Computed values

crystal, space group, theory, remark, net magnetization [Bohr magnetons per atom]
CsCo3O6, P63/mcm, r2SCAN meta-GGA, -, 0.0
GaInCs2F6, Fm-3m, r2SCAN meta-GGA, -, 0.0
Co3LiO6, C2/m, r2SCAN meta-GGA, -, 0.0
CdCa3O4, I4/mmm, HSE06 hybrid DFT, -, 0.0
Cr2AlY2F15, R-3c, r2SCAN meta-GGA, -, 0.0
GaCd2Cu3, P4132, r2SCAN meta-GGA, -, 0.0
Ni2Zr3Sc3, Cm, r2SCAN meta-GGA, -, 0.0
CaBa2B6O12, R-3, r2SCAN meta-GGA, -, 0.0
Co2TaAsO6, R-3, r²SCAN+U+rVV10, the magnetic order is undecided, 0.0
Zn2Ni6Tm3, Im-3m, r2SCAN meta-GGA, 4f moments left out, 0.0
Tc3Mo3RbCsSb3Se3, P21/m, DFT-LDA, -, 0.0
SnB3O6, P21/c, r2SCAN meta-GGA, -, 0.0
Be3Ga2Si6O18, C222, r2SCAN meta-GGA, -, 0.0
AlTlAs2, P-4m2, r²SCAN+rVV10, -, 0.0
Cr7C5, Pnma, DFT (PBEsol), -, 0.0
Ba4SbI5, C2/m, HSEsol, -, 0.0